Computed values

- the reaction Rh(CH2CHCH2)3* → Rh(CH2CHCH2)2(CH2CHCH)* + H* on Rh(111) precovered with 5.1 H per nm², 1.57 nm² cell: harmonic transition-state theory on RPBE//rev-vdW-DF2 (remark: the barrier may be far too high, as the path may not begin at the reactant's lowest pose; the barrier may be too low, as DFT didn't follow the whole path; any barrier to entering the layer is left out; may be too fast, as any rise to the separated fragments isn't counted) log10 of the reactive uptake coefficient at 300 °C, excluding site blocking by the layer -11.6
- surface reaction IrCl(CO)3_ads → Ir(CO)3_ads + Cl_ads on Ir(111) with 21.3 × 10¹⁴ cm⁻² of preadsorbed B, 1.03 nm² of surface per periodic cell: harmonic transition-state theory on RPBE//rev-vdW-DF2 (remark: the surface itself rearranges; the layer rearranges into a higher form than its reference, and a lower one may exist; the search may have missed a lower arrangement of the layer; no saddle, as the path falls straight to the products; may be too fast, as any rise to the separated fragments isn't counted) log10 of the reactive uptake coefficient per gas-surface collision at T = 300 °C -0.7
- H2* dissociation to 2 H* on Ru(10-15) pre-covered with 14.8 H atoms/nm², 1.35 nm² of surface per periodic cell: harmonic transition-state theory on optB88-vdW//rev-vdW-DF2 (remark: the same calculation in rev-vdW-DF2 missed its lab check on clean surfaces' barriers; the layer has a lower arrangement that the search missed) log10 of the reactive uptake coefficient at 300 °C, excluding site blocking by the layer -0.7
- splitting of chemisorbed HCl into chlorine and hydrogen adatoms on Mo(321) pre-covered by chlorine at 7.2 atoms/nm², 1.11 nm² of surface per periodic cell: harmonic transition-state theory on optB88-vdW//rev-vdW-DF2 (remark: the same calculation in rev-vdW-DF2 missed its lab check on clean surfaces' barriers; the saddle has no imaginary mode on a rigid slab; any barrier to entering the layer is left out; the saddle is mainly another motion than the bond's breaking) log10 of the reactive uptake coefficient at 300 °C, excluding site blocking by the layer -0.2
- reaction Co(iPr-dad)2* → Co(CH3CH(CH3)NCHCNCH(CH3)CH3)(iPr-dad)* + H* on Co/Si-terminated CoSi(100) precovered with 1.9 N(CH3)2 per nm², 1.56 nm² cell, iPr-dad: 1,4-diisopropyl-1,4-diazabutadiene: harmonic transition-state theory on r²SCAN+rVV10//rev-vdW-DF2 (remark: the same calculation in rev-vdW-DF2 missed its lab check on clean surfaces' barriers; the energy of spin polarization is rev-vdW-DF2's; any barrier to entering the layer is left out; the slab's lower magnetic state isn't used; may be too fast, as any rise to the separated fragments isn't counted) log10 of the reactive uptake coefficient at 300 °C, excluding site blocking by the layer -2.0
- the reaction Ti(N(CH3)2)2Cl2* → Ti(N(CH3)2)2Cl* + Cl* on Si-terminated C54-TiSi2(111) precovered with 8.8 Cl per nm², 1.36 nm² cell: harmonic transition-state theory on r²SCAN+rVV10//rev-vdW-DF2 (remark: the same calculation in rev-vdW-DF2 missed its lab check on clean surfaces' barriers; the barrier may be too high, as the path starts above the reactants' lowest state; the saddle has no imaginary mode on a rigid slab; the surface itself rearranges; counts from the reactant's rearranged layer; the top may be too high, as its layer is in a higher form than the reactant's; the search may have missed a lower arrangement of the layer; may include a further rebuilding of the surface; may be too fast, as any rise to the separated fragments isn't counted) log10 of the reactive uptake coefficient at 300 °C, excluding site blocking by the layer -20.8
- reaction Cu(P(CH3)3)(acac)* → Cu(CH3C(O)CHC(CH2)O)(P(CH3)3)* + H* on Al-terminated θ-CuAl2(001) precovered with 16.4 H per nm², 1.83 nm² cell, acac: acetylacetonate: harmonic transition-state theory on RPBE//rev-vdW-DF2 (remark: the surface itself rearranges; the layer rearranges into a higher form than its reference, and a lower one may exist; may include a further rebuilding of the surface; a lower path, on which other bonds change too, may exist; may be too fast, as any rise to the separated fragments isn't counted) log10 of the reactive uptake coefficient at 300 °C, excluding site blocking by the layer -31.8
- SiH2Cl2* → SiH2Cl* + Cl* on Si-terminated tetragonal WSi2(112) with 8.0 Cl/nm² preadsorbed, 1.24 nm² of surface per periodic cell: harmonic transition-state theory on RPBE//rev-vdW-DF2 (remark: the layer has a lower arrangement that the search missed; the barrier may be too high, as the path starts above the reactants' lowest state; the surface itself rearranges; counts from the reactant's rearranged layer; the top may be too high, as its layer is in a higher form than the reactant's; may include a further rebuilding of the surface) log10 of the reactive uptake coefficient at 300 °C, excluding site blocking by the layer -33.2
- SiH3N(CH3)2* dissociation to N(CH3)2* and SiH3* on the Si-terminated Mo3Si(110) surface at a precoverage of 7.4 Br nm⁻², 1.35 nm² of surface per periodic cell: harmonic transition-state theory on RPBE//rev-vdW-DF2 (remark: may be too fast, as any rise to the separated fragments isn't counted) log10 of the reactive uptake coefficient at 300 °C, excluding site blocking by the layer -50.6
- reaction TiBr4* → TiBr3* + Br* on Al-terminated γ-TiAl(110) precovered with 8.8 CH3 per nm², 1.37 nm² of surface per periodic cell: harmonic transition-state theory on RPBE//rev-vdW-DF2 (remark: the surface itself rearranges; counts from the reactant's rearranged layer; the top may be too high, as its layer is in a higher form than the reactant's; the search may have missed a lower arrangement of the layer; may include a further rebuilding of the surface; the layer is metastable; only an estimate, as no saddle converged; may be too fast, as any rise to the separated fragments isn't counted) log10 of the reactive uptake coefficient at 300 °C, excluding site blocking by the layer -18.4
- reaction Ru(C6H6)(chd)* → Ru(cyclo[CH2CHCHCHCHCH])(C6H6)* + H* on Al-terminated RuAl(100) precovered with 22.3 Ru per nm², 1.61 nm² cell, chd: 1,3-cyclohexadiene: harmonic transition-state theory on rev-vdW-DF2 (remark: this method missed its lab check on clean surfaces' barriers; the barrier may be far too high, as the path may not begin at the reactant's lowest pose; the saddle has no imaginary mode on a rigid slab; the program warned about an electronic state; the search may have missed a lower arrangement of the layer; DFT didn't follow the whole path; may be too fast, as any rise to the separated fragments isn't counted) log10 of the reactive uptake coefficient per gas-surface collision at T = 300 °C 0.0
- SiCl4(ads) → SiCl3(ads) + Cl(ads) on MoSi2(112) (tetragonal, Si termination, I precoverage 5.6 nm⁻²), 1.24 nm² of surface per periodic cell: harmonic transition-state theory on rev-vdW-DF2 (remark: this method missed its lab check on clean surfaces' barriers; the barrier may be too high, as the path starts above the reactants' lowest state; the surface itself rearranges; the layer rearranges into a higher form than its reference, and a lower one may exist; the search may have missed a lower arrangement of the layer; may be too fast, as any rise to the separated fragments isn't counted) log10 of the reactive uptake coefficient at 300 °C, excluding site blocking by the layer -20.1